Computed values

| formula | symmetry | system | theory | remark | formation energy [eV] |
|---|---|---|---|---|---|
| ZrYSb | I4/mmm | neutral vacancy on the Y sublattice (V_Y), 30-atom host supercell, chemical potentials taken from the elemental phases | r2SCAN+SOC | doubtful: it includes the strain energy of another functional's geometry | 2.7 |